Relaxed structures from a DFT study of an ordered alloy with B on 1 of 8 In sites in InP (F-43m); neutral In7BP8 cell of symmetry F-43m, in shear on (111) along [11-2]

They can include metastable forms, forms that only their symmetry keeps from distorting, and reference structures, such as a clean host or a free molecule. Many lattices were held, and may come from another functional.

The crystal with its guest (In7BP8), relaxed in r2SCAN with the lattice free:
{"group": "F-43m", "cell": {"a": 11.493}, "sites": [["B", "4d", 0.25, 0.25, 0.75], ["In", "4c", 0.25, 0.25, 0.25], ["In", "24f", 0, 0, 0.2487], ["P", "16e", 0.1251, 0.1251, 0.3749], ["P", "16e", 0.142, 0.142, 0.858]]}

The crystal with its guest (In7BP8), relaxed in r2SCAN with its shear strain held at 1.4% and its other strains free:
{"group": "Cm", "cell": {"a": 14.013, "b": 8.143, "c": 8.175, "beta": 125.55}, "sites": [["B", "2a", 0.0002, 0, 0.0004], ["In", "2a", 0.0013, 0.5, 0.0011], ["In", "2a", 0.4983, 0.5, 0.4982], ["In", "2a", 0.4999, 0, 0.4998], ["In", "4b", 0.2499, 0.2511, 0.0008], ["In", "4b", 0.2499, 0.2512, 0.4986], ["P", "2a", 0.3754, 0, 0.6255], ["P", "2a", 0.3754, 0, 0.1256], ["P", "2a", 0.392, 0.5, 0.6762], ["P", "2a", 0.392, 0.5, 0.1078], ["P", "4b", 0.1082, 0.2157, 0.1083], ["P", "4b", 0.1249, 0.25, 0.625]]}

The crystal with its guest (In7BP8), relaxed in r2SCAN with its shear strain held at 3.5% and its other strains free:
{"group": "Cm", "cell": {"a": 13.922, "b": 8.167, "c": 8.249, "beta": 125.99}, "sites": [["B", "2a", 0.0005, 0, 0.001], ["In", "2a", 0.0011, 0.5, 0.0006], ["In", "2a", 0.4976, 0.5, 0.4974], ["In", "2a", 0.4995, 0, 0.4992], ["In", "4b", 0.2495, 0.251, 0], ["In", "4b", 0.2496, 0.2513, 0.4983], ["P", "2a", 0.3759, 0, 0.6264], ["P", "2a", 0.376, 0, 0.1263], ["P", "2a", 0.392, 0.5, 0.1077], ["P", "2a", 0.392, 0.5, 0.6768], ["P", "4b", 0.1086, 0.2155, 0.1089], ["P", "4b", 0.1249, 0.2496, 0.6251]]}

The crystal with its guest (In7BP8), relaxed in r2SCAN with its shear strain held at 7% and its other strains free:
{"group": "Cm", "cell": {"a": 13.783, "b": 8.21, "c": 8.371, "beta": 126.84}, "sites": [["B", "2a", 0.0008, 0, 0.0016], ["In", "2a", 0.0009, 0.5, 0.0002], ["In", "2a", 0.4968, 0.5, 0.4965], ["In", "2a", 0.4988, 0, 0.4983], ["In", "4b", 0.249, 0.251, 0.9989], ["In", "4b", 0.2493, 0.2515, 0.4979], ["P", "2a", 0.3765, 0, 0.6277], ["P", "2a", 0.3769, 0, 0.127], ["P", "2a", 0.392, 0.5, 0.1074], ["P", "2a", 0.3923, 0.5, 0.6778], ["P", "4b", 0.1093, 0.2152, 0.1096], ["P", "4b", 0.1249, 0.2493, 0.6253]]}

The crystal with its guest (In7BP8), relaxed in r2SCAN with its shear strain held at 10.5% and its other strains free:
{"group": "Cm", "cell": {"a": 13.657, "b": 8.255, "c": 8.494, "beta": 127.79}, "sites": [["B", "2a", 0.0009, 0, 0.0019], ["In", "2a", 0.0006, 0.5, 0.9997], ["In", "2a", 0.4962, 0.5, 0.4958], ["In", "2a", 0.4981, 0, 0.4975], ["In", "4b", 0.2485, 0.2511, 0.9983], ["In", "4b", 0.2489, 0.2516, 0.4975], ["P", "2a", 0.3773, 0, 0.6287], ["P", "2a", 0.3777, 0, 0.1277], ["P", "2a", 0.3922, 0.5, 0.1072], ["P", "2a", 0.3927, 0.5, 0.6789], ["P", "4b", 0.1097, 0.2149, 0.1101], ["P", "4b", 0.125, 0.2491, 0.6254]]}

The crystal with its guest (In7BP8), relaxed in r2SCAN with its shear strain held at 14% and its other strains free:
{"group": "Cm", "cell": {"a": 13.542, "b": 8.302, "c": 8.616, "beta": 128.81}, "sites": [["B", "2a", 0.0009, 0, 0.0022], ["In", "2a", 0, 0.5, 0.999], ["In", "2a", 0.4955, 0.5, 0.4952], ["In", "2a", 0.4975, 0, 0.4968], ["In", "4b", 0.248, 0.2511, 0.9977], ["In", "4b", 0.2485, 0.2518, 0.4971], ["P", "2a", 0.3782, 0, 0.6297], ["P", "2a", 0.3785, 0, 0.1282], ["P", "2a", 0.3926, 0.5, 0.107], ["P", "2a", 0.3933, 0.5, 0.6802], ["P", "4b", 0.1101, 0.2144, 0.1104], ["P", "4b", 0.1252, 0.2488, 0.6256]]}

The crystal with its guest (In7BP8), relaxed in r2SCAN with its shear strain held at 17.5% and its other strains free:
{"group": "Cm", "cell": {"a": 13.44, "b": 8.348, "c": 8.737, "beta": 129.9}, "sites": [["B", "2a", 0.0009, 0, 0.0024], ["In", "2a", 0.4948, 0.5, 0.4944], ["In", "2a", 0.4969, 0, 0.4962], ["In", "2a", 0.4993, 0, 0.9984], ["In", "4b", 0.2474, 0.2512, 0.9973], ["In", "4b", 0.2481, 0.2521, 0.4967], ["P", "2a", 0.3791, 0, 0.6306], ["P", "2a", 0.3794, 0, 0.1288], ["P", "2a", 0.3931, 0.5, 0.1067], ["P", "2a", 0.3941, 0.5, 0.6817], ["P", "4b", 0.1103, 0.214, 0.1108], ["P", "4b", 0.1253, 0.2485, 0.6256]]}

The crystal with its guest (In7BP8), relaxed in r2SCAN with its shear strain held at 21% and its other strains free:
{"group": "Cm", "cell": {"a": 13.347, "b": 8.395, "c": 8.857, "beta": 131.02}, "sites": [["B", "2a", 0.0008, 0, 0.0023], ["In", "2a", 0.494, 0.5, 0.4939], ["In", "2a", 0.496, 0, 0.4957], ["In", "2a", 0.4985, 0, 0.9976], ["In", "4b", 0.247, 0.2515, 0.9971], ["In", "4b", 0.2475, 0.2524, 0.496], ["P", "2a", 0.3799, 0, 0.6314], ["P", "2a", 0.3805, 0, 0.1296], ["P", "2a", 0.3941, 0.5, 0.1067], ["P", "2a", 0.395, 0.5, 0.6835], ["P", "4b", 0.1106, 0.2136, 0.1109], ["P", "4b", 0.1255, 0.2483, 0.6257]]}

The crystal with its guest (In7BP8), relaxed in r2SCAN with its shear strain held at 24.5% and its other strains free:
{"group": "Cm", "cell": {"a": 13.262, "b": 8.439, "c": 8.976, "beta": 132.17}, "sites": [["B", "2a", 0.0005, 0, 0.0016], ["In", "2a", 0.4932, 0.5, 0.4931], ["In", "2a", 0.495, 0, 0.4949], ["In", "2a", 0.4977, 0, 0.9969], ["In", "4b", 0.2466, 0.2519, 0.9971], ["In", "4b", 0.2468, 0.2527, 0.4953], ["P", "2a", 0.3808, 0, 0.6324], ["P", "2a", 0.3816, 0, 0.1306], ["P", "2a", 0.3954, 0.5, 0.1064], ["P", "2a", 0.3961, 0.5, 0.6859], ["P", "4b", 0.1108, 0.2134, 0.111], ["P", "4b", 0.1255, 0.2481, 0.6257]]}

The crystal with its guest (In7BP8), relaxed in r2SCAN with its shear strain held at 28% and its other strains free:
{"group": "Cm", "cell": {"a": 13.187, "b": 8.477, "c": 9.095, "beta": 133.33}, "sites": [["B", "2a", 0.4997, 0.5, 0.0003], ["In", "2a", 0.4919, 0.5, 0.4917], ["In", "2a", 0.4935, 0, 0.4934], ["In", "2a", 0.4971, 0, 0.9965], ["In", "4b", 0.2462, 0.2523, 0.9967], ["In", "4b", 0.2462, 0.2529, 0.4951], ["P", "2a", 0.3821, 0, 0.634], ["P", "2a", 0.3829, 0, 0.1313], ["P", "2a", 0.397, 0.5, 0.1059], ["P", "2a", 0.3976, 0.5, 0.6892], ["P", "4b", 0.1114, 0.2131, 0.1116], ["P", "4b", 0.1253, 0.2478, 0.6254]]}

The crystal with its guest (In7BP8), relaxed in r2SCAN with its shear strain held at 31.5% and its other strains free:
{"group": "Cm", "cell": {"a": 13.129, "b": 8.506, "c": 9.219, "beta": 134.51}, "sites": [["B", "2a", 0.499, 0.5, 0.9993], ["In", "2a", 0.4901, 0.5, 0.4892], ["In", "2a", 0.4908, 0, 0.4909], ["In", "2a", 0.497, 0, 0.9968], ["In", "4b", 0.2454, 0.2527, 0.9959], ["In", "4b", 0.2456, 0.2532, 0.4951], ["P", "2a", 0.3837, 0, 0.6364], ["P", "2a", 0.3843, 0, 0.1319], ["P", "2a", 0.3986, 0.5, 0.1051], ["P", "2a", 0.3996, 0.5, 0.6933], ["P", "4b", 0.1127, 0.2129, 0.1128], ["P", "4b", 0.1247, 0.2477, 0.6248]]}

The crystal with its guest (In7BP8), relaxed in r2SCAN with its shear strain held at 35% and its other strains free:
{"group": "Cm", "cell": {"a": 13.176, "b": 8.288, "c": 9.352, "beta": 134.07}, "sites": [["B", "2a", 0.4806, 0.5, 0.9824], ["In", "2a", 0.0096, 0, 0.5331], ["In", "2a", 0.0905, 0.5, 0.5973], ["In", "2a", 0.4851, 0, 0.9772], ["In", "4b", 0.2377, 0.2412, 0.4676], ["In", "4b", 0.2507, 0.2363, 0.0406], ["P", "2a", 0.184, 0, 0.2464], ["P", "2a", 0.2382, 0.5, 0.3231], ["P", "2a", 0.2539, 0, 0.8801], ["P", "2a", 0.3121, 0.5, 0.9558], ["P", "4b", 0.0063, 0.2579, 0.392], ["P", "4b", 0.4783, 0.2886, 0.8521]]}

The crystal with its guest (In7BP8), relaxed in r2SCAN with its shear strain held at 33.25% and its other strains free:
{"group": "Cm", "cell": {"a": 13.104, "b": 8.515, "c": 9.251, "beta": 134.9}, "sites": [["B", "2a", 0.0003, 0, 0.0014], ["In", "2a", 0, 0.5, 0.0027], ["In", "2a", 0.0002, 0, 0.5112], ["In", "2a", 0.4982, 0, 0.5096], ["In", "4b", 0.2501, 0.2534, 0.0047], ["In", "4b", 0.2502, 0.2474, 0.5054], ["P", "2a", 0.205, 0, 0.3057], ["P", "2a", 0.247, 0.5, 0.3618], ["P", "2a", 0.2532, 0, 0.8682], ["P", "2a", 0.2948, 0.5, 0.8941], ["P", "4b", 0, 0.2524, 0.376], ["P", "4b", 0.0003, 0.2127, 0.8865]]}

The crystal with its guest (In7BP8), relaxed in r2SCAN with its shear strain held at 34.12% and its other strains free:
{"group": "Cm", "cell": {"a": 13.085, "b": 8.519, "c": 9.197, "beta": 134.62}, "sites": [["B", "2a", 0.0004, 0, 0.0014], ["In", "2a", 0.0001, 0, 0.5123], ["In", "2a", 0.0003, 0.5, 0.0026], ["In", "2a", 0.4974, 0, 0.5098], ["In", "4b", 0.2499, 0.2474, 0.5056], ["In", "4b", 0.2505, 0.2534, 0.0051], ["P", "2a", 0.2044, 0, 0.3049], ["P", "2a", 0.2466, 0.5, 0.3609], ["P", "2a", 0.2536, 0, 0.8678], ["P", "2a", 0.2955, 0.5, 0.8941], ["P", "4b", 0.0005, 0.2126, 0.886], ["P", "4b", 0.5, 0.2476, 0.3764]]}

The crystal with its guest (In7BP8), relaxed in r2SCAN with its shear strain held at 32.37% and its other strains free:
{"group": "Cm", "cell": {"a": 13.117, "b": 8.51, "c": 9.25, "beta": 134.8}, "sites": [["B", "2a", 0.499, 0.5, 0.9993], ["In", "2a", 0.4893, 0.5, 0.4879], ["In", "2a", 0.4899, 0, 0.49], ["In", "2a", 0.4972, 0, 0.9971], ["In", "4b", 0.2451, 0.2526, 0.9954], ["In", "4b", 0.2455, 0.2533, 0.4953], ["P", "2a", 0.3844, 0, 0.6374], ["P", "2a", 0.3848, 0, 0.1321], ["P", "2a", 0.3989, 0.5, 0.1047], ["P", "2a", 0.4001, 0.5, 0.6944], ["P", "4b", 0.1133, 0.2128, 0.1135], ["P", "4b", 0.1243, 0.2477, 0.6244]]}

The crystal with its guest (In7BP8), relaxed in r2SCAN with its shear strain held at 31.5% and its other strains free:
{"group": "Cm", "cell": {"a": 13.213, "b": 8.348, "c": 9.312, "beta": 133.9}, "sites": [["B", "2a", 0.4958, 0.5, 0.0106], ["In", "2a", 0.0031, 0.5, 0.0132], ["In", "2a", 0.4851, 0, 0.4805], ["In", "2a", 0.4974, 0.5, 0.4164], ["In", "4b", 0.22, 0.2373, 0.9723], ["In", "4b", 0.2661, 0.2615, 0.525], ["P", "2a", 0.3623, 0.5, 0.054], ["P", "2a", 0.3778, 0, 0.1276], ["P", "2a", 0.4001, 0, 0.6591], ["P", "2a", 0.4316, 0.5, 0.7406], ["P", "4b", 0.1182, 0.243, 0.6147], ["P", "4b", 0.1191, 0.2134, 0.137]]}

The crystal with its guest (In7BP8), relaxed in r2SCAN with its shear strain held at 29.75% and its other strains free:
{"group": "Cm", "cell": {"a": 13.16, "b": 8.492, "c": 9.157, "beta": 133.94}, "sites": [["B", "2a", 0.4994, 0.5, 0.9997], ["In", "2a", 0.4911, 0.5, 0.4906], ["In", "2a", 0.4922, 0, 0.4923], ["In", "2a", 0.497, 0, 0.9966], ["In", "4b", 0.2458, 0.2525, 0.9964], ["In", "4b", 0.2459, 0.253, 0.4951], ["P", "2a", 0.3828, 0, 0.6351], ["P", "2a", 0.3836, 0, 0.1316], ["P", "2a", 0.3979, 0.5, 0.1055], ["P", "2a", 0.3986, 0.5, 0.6912], ["P", "4b", 0.1121, 0.2131, 0.1121], ["P", "4b", 0.125, 0.2477, 0.6251]]}

The crystal with its guest (In7BP8), relaxed in r2SCAN with its shear strain held at 30.63% and its other strains free:
{"group": "Cm", "cell": {"a": 13.142, "b": 8.499, "c": 9.188, "beta": 134.22}, "sites": [["B", "2a", 0.4993, 0.5, 0.9997], ["In", "2a", 0.4905, 0.5, 0.4895], ["In", "2a", 0.4912, 0, 0.4912], ["In", "2a", 0.4972, 0, 0.997], ["In", "4b", 0.2455, 0.2525, 0.9959], ["In", "4b", 0.2459, 0.2532, 0.4953], ["P", "2a", 0.3834, 0, 0.636], ["P", "2a", 0.3838, 0, 0.1315], ["P", "2a", 0.3981, 0.5, 0.1052], ["P", "2a", 0.3992, 0.5, 0.6924], ["P", "4b", 0.1125, 0.213, 0.1128], ["P", "4b", 0.1247, 0.2478, 0.6248]]}

The crystal with its guest (In7BP8), relaxed in r2SCAN with its shear strain held at 29.75% and its other strains free:
{"group": "Cm", "cell": {"a": 13.153, "b": 8.488, "c": 9.157, "beta": 133.89}, "sites": [["B", "2a", 0.4994, 0.5, 0.0007], ["In", "2a", 0.4911, 0, 0.4912], ["In", "2a", 0.4914, 0.5, 0.4834], ["In", "2a", 0.4977, 0, 0.9978], ["In", "4b", 0.244, 0.2512, 0.9947], ["In", "4b", 0.2477, 0.2545, 0.4978], ["P", "2a", 0.3829, 0, 0.6361], ["P", "2a", 0.3831, 0, 0.1312], ["P", "2a", 0.3949, 0.5, 0.1022], ["P", "2a", 0.4019, 0.5, 0.6948], ["P", "4b", 0.1126, 0.2131, 0.1143], ["P", "4b", 0.1245, 0.2482, 0.6246]]}

The crystal with its guest (In7BP8), relaxed in PBEsol with the lattice free:
{"group": "F-43m", "cell": {"a": 11.433}, "sites": [["B", "4a", 0, 0, 0], ["In", "4b", 0, 0, 0.5], ["In", "24g", 0.0018, 0.25, 0.75], ["P", "16e", 0.1074, 0.1074, 0.8926], ["P", "16e", 0.125, 0.125, 0.375]]}

The crystal with its guest (In7BP8), relaxed in PBEsol with its shear strain held at 1.4% and its other strains free:
{"group": "Cm", "cell": {"a": 13.939, "b": 8.1, "c": 8.133, "beta": 125.54}, "sites": [["B", "2a", 0.0002, 0, 0.0003], ["In", "2a", 0.0017, 0.5, 0.0015], ["In", "2a", 0.4979, 0.5, 0.4978], ["In", "2a", 0.4999, 0, 0.4998], ["In", "4b", 0.2498, 0.2517, 0.0013], ["In", "4b", 0.2498, 0.2517, 0.498], ["P", "2a", 0.3753, 0, 0.6255], ["P", "2a", 0.3754, 0, 0.1255], ["P", "2a", 0.3926, 0.5, 0.1073], ["P", "2a", 0.3926, 0.5, 0.678], ["P", "4b", 0.1076, 0.2147, 0.1077], ["P", "4b", 0.125, 0.2498, 0.6251]]}

The crystal with its guest (In7BP8), relaxed in PBEsol with its shear strain held at 3.5% and its other strains free:
{"group": "Cm", "cell": {"a": 13.846, "b": 8.126, "c": 8.204, "beta": 125.99}, "sites": [["B", "2a", 0.0003, 0, 0.0008], ["In", "2a", 0.0016, 0.5, 0.0011], ["In", "2a", 0.4972, 0.5, 0.497], ["In", "2a", 0.4995, 0, 0.4992], ["In", "4b", 0.2495, 0.2515, 0.0005], ["In", "4b", 0.2497, 0.2518, 0.4977], ["P", "2a", 0.3758, 0, 0.6264], ["P", "2a", 0.3759, 0, 0.1261], ["P", "2a", 0.3926, 0.5, 0.1073], ["P", "2a", 0.3927, 0.5, 0.6787], ["P", "4b", 0.108, 0.2145, 0.1083], ["P", "4b", 0.125, 0.2495, 0.6253]]}

The crystal with its guest (In7BP8), relaxed in PBEsol with its shear strain held at 7% and its other strains free:
{"group": "Cm", "cell": {"a": 13.71, "b": 8.17, "c": 8.327, "beta": 126.86}, "sites": [["B", "2a", 0.0005, 0, 0.0011], ["In", "2a", 0.0013, 0.5, 0.0006], ["In", "2a", 0.4962, 0.5, 0.4959], ["In", "2a", 0.499, 0, 0.4985], ["In", "4b", 0.249, 0.2515, 0.9996], ["In", "4b", 0.2493, 0.2519, 0.4973], ["P", "2a", 0.3766, 0, 0.6276], ["P", "2a", 0.3768, 0, 0.127], ["P", "2a", 0.3927, 0.5, 0.107], ["P", "2a", 0.393, 0.5, 0.6797], ["P", "4b", 0.1085, 0.2142, 0.1089], ["P", "4b", 0.1251, 0.2491, 0.6255]]}

The crystal with its guest (In7BP8), relaxed in PBEsol with its shear strain held at 10.5% and its other strains free:
{"group": "Cm", "cell": {"a": 13.581, "b": 8.216, "c": 8.446, "beta": 127.81}, "sites": [["B", "2a", 0.0005, 0, 0.0014], ["In", "2a", 0.0008, 0.5, 0.9999], ["In", "2a", 0.4956, 0.5, 0.4953], ["In", "2a", 0.4984, 0, 0.4978], ["In", "4b", 0.2485, 0.2516, 0.999], ["In", "4b", 0.2489, 0.2522, 0.4968], ["P", "2a", 0.3772, 0, 0.6285], ["P", "2a", 0.3776, 0, 0.1276], ["P", "2a", 0.393, 0.5, 0.107], ["P", "2a", 0.3936, 0.5, 0.6811], ["P", "4b", 0.1089, 0.2139, 0.1093], ["P", "4b", 0.1253, 0.2489, 0.6257]]}

The crystal with its guest (In7BP8), relaxed in PBEsol with its shear strain held at 14% and its other strains free:
{"group": "Cm", "cell": {"a": 13.464, "b": 8.263, "c": 8.565, "beta": 128.83}, "sites": [["B", "2a", 0.0004, 0, 0.0012], ["In", "2a", 0.0002, 0.5, 0.9993], ["In", "2a", 0.4952, 0.5, 0.4946], ["In", "2a", 0.4977, 0, 0.4971], ["In", "4b", 0.248, 0.2518, 0.9986], ["In", "4b", 0.2485, 0.2525, 0.4963], ["P", "2a", 0.3779, 0, 0.6293], ["P", "2a", 0.3783, 0, 0.1282], ["P", "2a", 0.3937, 0.5, 0.1069], ["P", "2a", 0.3945, 0.5, 0.6826], ["P", "4b", 0.109, 0.2136, 0.1095], ["P", "4b", 0.1256, 0.2487, 0.626]]}

The crystal with its guest (In7BP8), relaxed in PBEsol with its shear strain held at 17.5% and its other strains free:
{"group": "Cm", "cell": {"a": 13.358, "b": 8.312, "c": 8.683, "beta": 129.92}, "sites": [["B", "2a", 0.0002, 0, 0.0012], ["In", "2a", 0.4947, 0.5, 0.4941], ["In", "2a", 0.4968, 0, 0.4962], ["In", "2a", 0.4993, 0, 0.9985], ["In", "4b", 0.2475, 0.2522, 0.9983], ["In", "4b", 0.2481, 0.2531, 0.4958], ["P", "2a", 0.3785, 0, 0.6299], ["P", "2a", 0.3789, 0, 0.1285], ["P", "2a", 0.3947, 0.5, 0.1071], ["P", "2a", 0.3958, 0.5, 0.6848], ["P", "4b", 0.1091, 0.2133, 0.1096], ["P", "4b", 0.1258, 0.2487, 0.6261]]}

The crystal with its guest (In7BP8), relaxed in PBEsol with its shear strain held at 21% and its other strains free:
{"group": "Cm", "cell": {"a": 13.259, "b": 8.361, "c": 8.799, "beta": 131.05}, "sites": [["B", "2a", 0.4998, 0.5, 0.0007], ["In", "2a", 0.4943, 0.5, 0.4935], ["In", "2a", 0.4959, 0, 0.4956], ["In", "2a", 0.4983, 0, 0.9977], ["In", "4b", 0.247, 0.2528, 0.9983], ["In", "4b", 0.2477, 0.2537, 0.4951], ["P", "2a", 0.379, 0, 0.6305], ["P", "2a", 0.3796, 0, 0.1292], ["P", "2a", 0.396, 0.5, 0.1072], ["P", "2a", 0.3974, 0.5, 0.6873], ["P", "4b", 0.1091, 0.2131, 0.1095], ["P", "4b", 0.1261, 0.2487, 0.6263]]}

The crystal with its guest (In7BP8), relaxed in PBEsol with its shear strain held at 24.5% and its other strains free:
{"group": "Cm", "cell": {"a": 13.166, "b": 8.404, "c": 8.913, "beta": 132.18}, "sites": [["B", "2a", 0.4993, 0.5, 0.0002], ["In", "2a", 0.4931, 0.5, 0.4919], ["In", "2a", 0.4949, 0, 0.4947], ["In", "2a", 0.4975, 0, 0.9969], ["In", "4b", 0.2464, 0.2531, 0.9981], ["In", "4b", 0.2472, 0.2542, 0.4946], ["P", "2a", 0.3799, 0, 0.6314], ["P", "2a", 0.3807, 0, 0.13], ["P", "2a", 0.3974, 0.5, 0.1071], ["P", "2a", 0.3992, 0.5, 0.6904], ["P", "4b", 0.1091, 0.2129, 0.1095], ["P", "4b", 0.1263, 0.2484, 0.6265]]}

The crystal with its guest (In7BP8), relaxed in PBEsol with its shear strain held at 31.5% and its other strains free:
{"group": "Cm", "cell": {"a": 13.116, "b": 8.237, "c": 9.264, "beta": 133.7}, "sites": [["B", "2a", 0.4957, 0.5, 0.0151], ["In", "2a", 0.0065, 0.5, 0.0232], ["In", "2a", 0.4835, 0, 0.4721], ["In", "2a", 0.4922, 0.5, 0.4046], ["In", "4b", 0.2094, 0.2376, 0.9619], ["In", "4b", 0.2724, 0.2582, 0.532], ["P", "2a", 0.3544, 0.5, 0.0425], ["P", "2a", 0.3699, 0, 0.1185], ["P", "2a", 0.4164, 0, 0.6758], ["P", "2a", 0.44, 0.5, 0.751], ["P", "4b", 0.1183, 0.2413, 0.6115], ["P", "4b", 0.1205, 0.2103, 0.1432]]}

The crystal with its guest (In7BP8), relaxed in PBEsol with its shear strain held at 29.75% and its other strains free:
{"group": "Cm", "cell": {"a": 13.051, "b": 8.455, "c": 9.089, "beta": 133.93}, "sites": [["B", "2a", 0.4984, 0.5, 0.9992], ["In", "2a", 0.4887, 0.5, 0.4854], ["In", "2a", 0.4935, 0, 0.4938], ["In", "2a", 0.4972, 0, 0.9968], ["In", "4b", 0.245, 0.2528, 0.997], ["In", "4b", 0.2464, 0.2546, 0.4944], ["P", "2a", 0.3827, 0, 0.6346], ["P", "2a", 0.3836, 0, 0.1325], ["P", "2a", 0.3987, 0.5, 0.1052], ["P", "2a", 0.4021, 0.5, 0.6957], ["P", "4b", 0.1099, 0.2121, 0.1107], ["P", "4b", 0.1262, 0.2471, 0.6263]]}

The crystal with its guest (In7BP8), relaxed in PBEsol with its shear strain held at 28% and its other strains free:
{"group": "Cm", "cell": {"a": 13.086, "b": 8.44, "c": 9.03, "beta": 133.34}, "sites": [["B", "2a", 0.4987, 0.5, 0.9997], ["In", "2a", 0.4904, 0.5, 0.4867], ["In", "2a", 0.4942, 0, 0.4946], ["In", "2a", 0.4972, 0, 0.9967], ["In", "4b", 0.2453, 0.2525, 0.9974], ["In", "4b", 0.2469, 0.2548, 0.4947], ["P", "2a", 0.3814, 0, 0.6333], ["P", "2a", 0.3828, 0, 0.132], ["P", "2a", 0.3975, 0.5, 0.1051], ["P", "2a", 0.4016, 0.5, 0.6943], ["P", "4b", 0.1095, 0.2123, 0.1103], ["P", "4b", 0.1263, 0.2475, 0.6265]]}

The crystal with its guest (In7BP8), relaxed in RPBE with the lattice free:
{"group": "F-43m", "cell": {"a": 11.693}, "sites": [["B", "4a", 0, 0, 0], ["In", "4b", 0, 0, 0.5], ["In", "24g", 0.0008, 0.25, 0.25], ["P", "16e", 0.1073, 0.1073, 0.1073], ["P", "16e", 0.1248, 0.1248, 0.6248]]}

The crystal with its guest (In7BP8), relaxed in RPBE with its shear strain held at 1.4% and its other strains free:
{"group": "Cm", "cell": {"a": 14.257, "b": 8.283, "c": 8.318, "beta": 125.54}, "sites": [["B", "2a", 0.0002, 0, 0.0005], ["In", "2a", 0.0007, 0.5, 0.0005], ["In", "2a", 0.4988, 0.5, 0.4988], ["In", "2a", 0.4998, 0, 0.4996], ["In", "4b", 0.2498, 0.2508, 0.0003], ["In", "4b", 0.2499, 0.2508, 0.499], ["P", "2a", 0.3755, 0, 0.6253], ["P", "2a", 0.3755, 0, 0.126], ["P", "2a", 0.3927, 0.5, 0.6784], ["P", "2a", 0.3927, 0.5, 0.1072], ["P", "4b", 0.1075, 0.2144, 0.1076], ["P", "4b", 0.1248, 0.2502, 0.6249]]}

The crystal with its guest (In7BP8), relaxed in RPBE with its shear strain held at 3.5% and its other strains free:
{"group": "Cm", "cell": {"a": 14.165, "b": 8.307, "c": 8.393, "beta": 125.98}, "sites": [["B", "2a", 0.0005, 0, 0.001], ["In", "2a", 0.0005, 0.5, 0.0001], ["In", "2a", 0.4983, 0.5, 0.4982], ["In", "2a", 0.4995, 0, 0.4991], ["In", "4b", 0.2495, 0.2507, 0.9996], ["In", "4b", 0.2497, 0.2509, 0.4988], ["P", "2a", 0.3759, 0, 0.6261], ["P", "2a", 0.3761, 0, 0.1266], ["P", "2a", 0.3926, 0.5, 0.107], ["P", "2a", 0.3926, 0.5, 0.6787], ["P", "4b", 0.1079, 0.2141, 0.1081], ["P", "4b", 0.1248, 0.25, 0.6251]]}

The crystal with its guest (In7BP8), relaxed in RPBE with its shear strain held at 7% and its other strains free:
{"group": "Cm", "cell": {"a": 14.022, "b": 8.347, "c": 8.519, "beta": 126.8}, "sites": [["B", "2a", 0.0008, 0, 0.0016], ["In", "2a", 0.0002, 0.5, 0.9994], ["In", "2a", 0.4976, 0.5, 0.4974], ["In", "2a", 0.4989, 0, 0.4984], ["In", "4b", 0.2491, 0.2507, 0.9987], ["In", "4b", 0.2493, 0.2511, 0.4982], ["P", "2a", 0.3766, 0, 0.6273], ["P", "2a", 0.3769, 0, 0.1274], ["P", "2a", 0.3927, 0.5, 0.1068], ["P", "2a", 0.3929, 0.5, 0.6797], ["P", "4b", 0.1084, 0.2138, 0.1087], ["P", "4b", 0.1249, 0.2497, 0.6253]]}

The crystal with its guest (In7BP8), relaxed in RPBE with its shear strain held at 10.5% and its other strains free:
{"group": "Cm", "cell": {"a": 13.899, "b": 8.392, "c": 8.646, "beta": 127.76}, "sites": [["B", "2a", 0.0008, 0, 0.0018], ["In", "2a", 0.497, 0.5, 0.4969], ["In", "2a", 0.4982, 0, 0.4974], ["In", "2a", 0.4999, 0, 0.999], ["In", "4b", 0.2486, 0.2508, 0.9982], ["In", "4b", 0.249, 0.2513, 0.4979], ["P", "2a", 0.3774, 0, 0.6284], ["P", "2a", 0.3776, 0, 0.1278], ["P", "2a", 0.3929, 0.5, 0.1064], ["P", "2a", 0.3932, 0.5, 0.6808], ["P", "4b", 0.1089, 0.2134, 0.1092], ["P", "4b", 0.125, 0.2494, 0.6255]]}

The crystal with its guest (In7BP8), relaxed in RPBE with its shear strain held at 14% and its other strains free:
{"group": "Cm", "cell": {"a": 13.785, "b": 8.437, "c": 8.771, "beta": 128.78}, "sites": [["B", "2a", 0.0008, 0, 0.0019], ["In", "2a", 0.4965, 0.5, 0.4965], ["In", "2a", 0.4973, 0, 0.4964], ["In", "2a", 0.4995, 0, 0.9986], ["In", "4b", 0.2481, 0.251, 0.9976], ["In", "4b", 0.2487, 0.2515, 0.4977], ["P", "2a", 0.3782, 0, 0.6294], ["P", "2a", 0.3783, 0, 0.1281], ["P", "2a", 0.3933, 0.5, 0.106], ["P", "2a", 0.3938, 0.5, 0.6823], ["P", "4b", 0.1093, 0.2129, 0.1097], ["P", "4b", 0.1251, 0.2493, 0.6255]]}

The crystal with its guest (In7BP8), relaxed in RPBE with its shear strain held at 17.5% and its other strains free:
{"group": "Cm", "cell": {"a": 13.682, "b": 8.483, "c": 8.896, "beta": 129.85}, "sites": [["B", "2a", 0.0006, 0, 0.0019], ["In", "2a", 0.4961, 0.5, 0.4962], ["In", "2a", 0.4964, 0, 0.4955], ["In", "2a", 0.499, 0, 0.998], ["In", "4b", 0.2476, 0.2513, 0.9973], ["In", "4b", 0.2482, 0.2519, 0.4971], ["P", "2a", 0.3789, 0, 0.6303], ["P", "2a", 0.3792, 0, 0.1286], ["P", "2a", 0.394, 0.5, 0.1058], ["P", "2a", 0.3947, 0.5, 0.6841], ["P", "4b", 0.1095, 0.2124, 0.1099], ["P", "4b", 0.1253, 0.2492, 0.6256]]}

The crystal with its guest (In7BP8), relaxed in RPBE with its shear strain held at 21% and its other strains free:
{"group": "Cm", "cell": {"a": 13.588, "b": 8.528, "c": 9.02, "beta": 130.96}, "sites": [["B", "2a", 0.0004, 0, 0.0018], ["In", "2a", 0.4954, 0, 0.4948], ["In", "2a", 0.4956, 0.5, 0.4956], ["In", "2a", 0.4982, 0, 0.9973], ["In", "4b", 0.2473, 0.2516, 0.997], ["In", "4b", 0.2477, 0.2524, 0.4965], ["P", "2a", 0.3795, 0, 0.6312], ["P", "2a", 0.3801, 0, 0.1293], ["P", "2a", 0.395, 0.5, 0.1054], ["P", "2a", 0.3958, 0.5, 0.6864], ["P", "4b", 0.1097, 0.2121, 0.11], ["P", "4b", 0.1254, 0.249, 0.6256]]}
